Formula	Symmetry	System	Method	Remark	Result	observed
VB<sub>2</sub>	R-3m, no. 166	-	r2SCAN	-	average DOS within approximately ±0.2 eV of the Fermi level 0.183 states/eV per atom	-
D1a Ni<sub>4</sub>W	-	-	rev-vdW-DF2	-	average DOS within approximately ±0.2 eV of the Fermi level 0.921 states/eV per atom	-
LaHfRh2	P4/mmm	-	SG4	-	average DOS within approximately ±0.2 eV of the Fermi level 0.810 states/eV per atom; average electron speed at the Fermi level 3.287 10⁵ m/s; G<sub>H</sub> 34.34 GPa; Hill-averaged Young's modulus 94.84 GPa; C<sub>11</sub> 179.9 GPa; C<sub>12</sub> 102.9 GPa	-
MnCo<sub>3</sub>Ga<sub>4</sub>	P4/mmm, no. 123	-	PBEsol+SOC	-	average DOS within approximately ±0.2 eV of the Fermi level 0.540 states/eV per atom; largest on-site spin moment 2.634 μ_B; magnitude of the largest atomic orbital magnetic moment 0.025 μ_B	-
CaPdAl<sub>6</sub>	P4/mmm, no. 123	(001) biaxial strain, ε = -0.8%	r2SCAN	-	average DOS within approximately ±0.2 eV of the Fermi level 0.276 states/eV per atom; total energy per atom referenced to zero strain 0.520 meV atom⁻¹; avg. in-plane stress (+ = tension) -0.750 GPa	-
rock-salt GaTe	-	-	rVV10	-	average DOS within approximately ±0.2 eV of the Fermi level 0.464 states/eV per atom; average electron speed at the Fermi level 10.07 10⁵ m/s	-
awaruite (Ni<sub>3</sub>Fe)	-	-3% uniaxial deformation along [110], cell otherwise fixed	OFR2	-	average DOS within approximately ±0.2 eV of the Fermi level 0.697 states/eV per atom; average electron speed at the Fermi level 3.213 10⁵ m/s; spin polarization near E<sub>F</sub> -57.80 %; largest on-site spin moment 2.912 μ_B	unstrained Ni3Fe (Cu3Au type, Pm-3m): ordered moment = 2.97 μB (for Fe, ordered, neutron diffraction)
HfCuPtPd	Pmmm, no. 47	-	HSE06	-	average DOS within approximately ±0.2 eV of the Fermi level 0.526 states/eV per atom; average electron speed at the Fermi level 4.316 10⁵ m/s	-
Hf3Si	Pm-3m	-	rSCAN	doubtful	average DOS within approximately ±0.2 eV of the Fermi level 0.674 states/eV per atom	-
TiCo2Ga	Fm-3m	+3% biaxial strain in the (001) plane	r2SCAN	-	average DOS within approximately ±0.2 eV of the Fermi level 0.389 states/eV per atom; average electron speed at the Fermi level 3.475 10⁵ m/s; spin polarization near E<sub>F</sub> 73.91 %; largest on-site spin moment 0.837 μ_B; total energy per atom referenced to zero strain 19.20 meV atom⁻¹; avg. in-plane stress (+ = tension) 8.098 GPa	-
CaCr2As2	P-3m1	-	rev-vdW-DF2	not the ground state	average DOS within approximately ±0.2 eV of the Fermi level 0.570 states/eV per atom; spin polarization near E<sub>F</sub> 4.54 %; largest on-site spin moment 3.545 μ_B	-
NaIr<sub>2</sub>	Fd-3m, no. 227	in the NaPt<sub>2</sub> lattice	optB88-vdW	-	average DOS within approximately ±0.2 eV of the Fermi level 1.954 states/eV per atom	-